Computed values

Q: What does DFT-PBEsol give for the (10-10) Al$_{2}$NP surface [No. 166] (3.6 Å thick film)?
A: The surface energy per unit area is 1.28 J/m2.

Q: What does DFT-PBEsol give for spinel ZnIn2O4 [Fd-3m]?
A: The a-axis length is 8.922 Å.

Q: What does DFT (LDA) give for VCrF$_{6}$ [No. 148]?
A: The calculated E$_{g}$ is 0.00 eV.

Q: What does CHGNet 0.3.0 (machine-learned potential) give for the (110) surface of GeSe2 [Pa-3] (7.2 Å film)?
A: The surface energy per unit area is 0.07 J/m2.

Q: What does DFT-PBE give for the (100) surface of NiCuAl [Imm2] (4.1 Å film)?
A: The avg. NN distance r$_{NN}$ is 2.485 Å, the film thickness (nucleus to nucleus) is 2.774 Å and the closest atom–atom distance is 2.447 Å.

Q: What does SevenNet-l3i5 (machine-learned potential) give for the (11-20) surface of NbSiC2 [P3m1] (6.4 Å film)?
A: The surface energy per unit area is 1.65 J/m2.

Q: What does MACE-MPA-0 (machine-learned potential) give for WCo [P-6m2]?
A: The formation energy is 0.26 eV per atom.

Task: estimate the DFT-PBE result for a neutral Al vacancy in In2AlN3 [Cmc21] (24-atom cell, from the pure elements).
Answer: E$_{f}$ 8.62 eV

Task: estimate the DFT-PBE result for the (100) ordered PtGe$_{0.5}$Si$_{0.5}$ surface [No. 31] (5.5 Å thick film).
Answer: near-Fermi-level density of states (DOS, window half-width ≈ 0.2 eV) 0.455 states/eV per atom

Q: What does PBE+D3(BJ) give for a two-dimensional structure of CdI2-type magnesium diiodide (3-layer stack)?
A: The electron affinity (EA) is 2.73 eV.

Q: What does PET-OMat-S+D3(BJ) (machine-learned potential) give for the neutral $\mathrm{V_{N}}$ defect (site 3 of 6) in InAl$_{5}$N$_{6}$ [No. 156] (pure-element reservoirs, 48-atom supercell)?
A: The E$_{f}$ is 4.57 eV.

Task: estimate the DFT-PBEsol result for Zr substituting for Ta in TaWMo [I4mm] (1 in 9).
Answer: near-Fermi-level density of states (DOS, window half-width ≈ 0.4 eV) 0.485 states/eV per atom

Task: estimate the DFT-PBEsol result for a neutral Ce vacancy in Th2CeO6 [Immm] (36-atom cell).
Answer: mean outward NN displacement Δr around the defect 0.165 Å and maximum host-atom displacement Δr$_{max}$ 0.183 Å

Q: What does DFT-PBE give for the (001) TaNb$_{2}$C$_{3}$ surface [No. 139] (20.2 Å thick film)?
A: The surface energy per unit area is 1.45 J/m2.

Q: What does DFT-PBEsol give for Sn3Ge2SiN8 [C2/m]?
A: The a-axis length is 10.44 Å, the b-axis lattice constant is 6.038 Å and the lattice parameter c is 6.093 Å.

Q: What does revPBE give for pyrite-type palladium diselenide?
A: The near-Fermi-level density of states (DOS, window half-width ≈ 0.4 eV) is 0.563 states/eV per atom.